Calculated properties

HSE06 hybrid DFT predicts that thortveitite-type calcium pyroarsenate has a ΔE$_f$ of -2.16 eV atom⁻¹. r2SCAN meta-GGA predicts that MoZn$_5$Zr$_6$ (space group Cmmm) has a ΔE$_f$ of -0.28 eV atom⁻¹.